Computed values

Calculations on the (101) surface of Sr5InGe2 in I4/mcm (ending in half a plane of Sr over half a plane of In, half a plane of Sr and Ge) with DFT-r2SCAN yield a magnetization integrated within the sphere around each topmost In atom of 0.41 μ_B.

With r2SCAN+U, we obtain for the (100) face of Gd$_{5}$V$_{2}$O$_{12}$ in C2, #5 (terminated by 2 Gd over 4 O) a magnetization integrated within the sphere around each topmost Gd atom of 6.77 μ_B.

Calculations on the (101) surface of ZnMn2O4 in I41/amd (ending in half a plane of Mn over Zn) with r2SCAN+U yield a magnetization integrated within the sphere around each topmost Mn atom of 3.88 μ_B.

Calculations on the (010) face of CuIrO$_{4}$ in Cmmm, #65 (terminated by O over CuIrO$_{2}$) with DFT-r2SCAN yield a magnetization integrated within the sphere around each topmost Cu atom of 0.34 μ_B and a magnetization integrated within the sphere around each topmost Ir atom of 0.23 μ_B.

With DFT-r2SCAN, we obtain for the (110) face of L21 Fe$_{2}$TiSn (terminated by Fe$_{2}$TiSn over Fe$_{2}$TiSn) a magnetization integrated within the sphere around each topmost Fe atom of 2.78 μ_B.

With DFT-r2SCAN, we obtain for the (100) face of double perovskite Sr$_{2}$CoOsO$_{6}$ in I4/m, #87 (terminated by half a layer of O over half a layer of O and Sr$_{2}$CoOsO$_{2}$) a magnetization integrated within the sphere around each topmost Os atom of 0.66 μ_B and a magnetization integrated within the sphere around each topmost Co atom of 2.43 μ_B.

With DFT-r2SCAN, we obtain for the (001) surface of Fe2Co3Ni2 in C2/m (ending in Co over Ni) a magnetization integrated within the sphere around each topmost Co atom of 2.10 μ_B, a magnetization integrated within the sphere around each topmost Ni atom of 0.83 μ_B and a magnetization integrated within the sphere around each topmost Fe atom of 3.03 μ_B.

Calculations on the (110) face of Sr$_{2}$CoN$_{2}$ in I4/mmm, #139 (terminated by Sr$_{2}$CoN$_{2}$ over Sr$_{2}$CoN$_{2}$) with DFT-r2SCAN yield a magnetization integrated within the sphere around each topmost Co atom of 2.09 μ_B.

Calculations on the (301) face of Co$_{8}$Zn in I4/mmm, #139 (terminated by Co$_{8}$Zn over Co$_{8}$Zn) with DFT-r2SCAN yield a magnetization integrated within the sphere around each topmost Co atom of 1.99 μ_B.

With DFT-r2SCAN, we obtain for the (20$\bar{1}$) face of Y$_{3}$CoSi$_{3}$ in C2/m, #12 (terminated by Y over Y and YSi) a magnetization integrated within the sphere around each topmost Co atom of 1.18 μ_B.

With r2SCAN+U, we obtain for the (010) face of TaVO$_{4}$ in C2/m, #12 (terminated by TaVO$_{4}$ over TaVO$_{4}$) a magnetization integrated within the sphere around each topmost V atom of 1.46 μ_B.

Calculations on a MgCuO₂(221) slab in Cmme, #67 (outermost layer half a plane of O, subsurface half a plane of Cu, half a plane of O and Mg₂O₂) with DFT-r2SCAN yield a magnetization integrated within the sphere around each topmost Cu atom of 0.41 μ_B.